Calculated properties

| formula | symmetry | system | theory | remark | result |
|---|---|---|---|---|---|
| ordered Mg₀.₅Zn₁.₅Ga | No. 71 | tin replacing magnesium (Sn(Mg)), 1 in 6 | BEEF-vdW | doubtful: it includes the strain energy of another functional's geometry | substitutional energy 0.8 eV |
| AuSn2Bi | R3m | (11-20) surface, 4.3 Å film | r2SCAN | - | average nearest-neighbor distance 2.851 Å; vertical distance between the film's topmost and bottommost nuclei 3.228 Å; minimum interatomic distance 2.740 Å |
| SnAg₅ | No. 65 | - | r2SCAN+D3(BJ) | doubtful: it includes the strain energy of another functional's geometry | formation energy per atom 0.0 eV per atom |
| AlAuNb | No. 187 | gallium replacing aluminum (Ga(Al)), 1 in 12 | r2SCAN+SOC | - | DOS within ~0.4 eV of EF 0.582 states/eV per atom |
| Ti₂LaKO₆ | No. 12 | fluorine replacing oxygen (F(O)) (4-fold site), 1 in 18 | TM | - | total spin moment ms of the cell 1.001 μB; maximum atom-resolved spin moment 0.527 μB |
| CdI2-type SiS₂ | No. 164 | niobium replacing silicon (Nb(Si)), 1 in 9 | r2SCAN | - | total spin moment ms of the cell 1 μB; maximum atom-resolved spin moment 0.665 μB |
| Mo₄W₅ | No. 12 | (100) slab, 14.1 Å film | r2SCAN | - | surface energy γ 4.1 J m⁻² |
| Ca2Pd6Sn | P-3m1 | (0001) surface, 17.9 Å film | HSE06 | - | DOS within ~0.2 eV of EF 0.217 states/eV per atom |
| scheelite-type ReNaO₄ | - | (101) slab, 9.8 Å film | HSE06@PBE | - | electron affinity χ 2.8 eV |
| WTiN₂ | No. 156 | (112̄0) slab, 6.1 Å film | optB88-vdW | doubtful: it includes the strain energy of another functional's geometry | surface energy γ 1.5 J m⁻² |
| Ti₆CO₂ | No. 58 | (001) slab, 13.3 Å film | r2SCAN | - | theoretical band gap Eg 0.0 eV |
| BiNiF₅ | No. 15 | iron replacing nickel (Fe(Ni)), 1 in 4 | PBEsol+DMFT | not the ground state | highest long-lived on-site d-electron moment in the paramagnetic (PM) phase 3.889 μB; largest instantaneous d-shell magnetic moment 3.902 μB |
| Sn₂Ag₂Mg₂Sr | No. 166 | neutral strontium-on-magnesium antisite defect (Sr(Mg)), 28-atom cell, from the pure elements | r2SCAN | doubtful: this method may have relaxed the cell to another structure than the given one | formation enthalpy 0.4 eV |
| Li₂MgSiSe₄ | No. 121 | - | r2SCAN | - | volume per atom 24 Å^3/atom |
| V10Ge7 | P-31m | - | HSE06 | - | DOS within ~0.4 eV of EF 0.500 states/eV per atom |
| Sc₈CN₃ | No. 166 | hafnium replacing scandium (Hf(Sc)) (next to 3 N), 1 in 16 | PBEsol | - | DOS within ~0.4 eV of EF 0.673 states/eV per atom |